## Ni-Al compound Ni$_{4}$Al$_{11}$ (space group No. 2)
r2SCAN results
product of resistivity and electron mean free path along the least favourable axis: 17.7 ×10⁻¹⁶ Ω m²

## Sr$_{2}$Pt$_{4}$As$_{2}$P (space group No. 119)
r2SCAN results
product of resistivity and electron mean free path along the least favourable axis: 66.4 ×10⁻¹⁶ Ω m²

## Pt-Hf-In compound Pt$_{2}$HfIn (space group No. 194)
r2SCAN results
product of resistivity and electron mean free path along the least favourable axis: 20.0 ×10⁻¹⁶ Ω m²

## BaCa2Ge4 (space group Immm)
r2SCAN results
product of resistivity and electron mean free path along the least favourable axis: 46.3 ×10⁻¹⁶ Ω m²

## PtTe (platinum telluride) (space group No. 166)
r2SCAN+rVV10 results
product of resistivity and electron mean free path along the least favourable axis: 33.1 ×10⁻¹⁶ Ω m²

## Ta-Fe-Pd compound TaFePd$_{6}$ (space group No. 123)
r2SCAN results
product of resistivity and electron mean free path along the least favourable axis: 37.7 ×10⁻¹⁶ Ω m²

## Ca-Mg-Zn compound CaMgZn$_{11}$ (space group No. 12)
r2SCAN results
product of resistivity and electron mean free path along the least favourable axis: 16.3 ×10⁻¹⁶ Ω m²

## Y-Mg-Al compound YMg$_{6}$Al (space group No. 38)
r2SCAN results
product of resistivity and electron mean free path along the least favourable axis: 15.5 ×10⁻¹⁶ Ω m²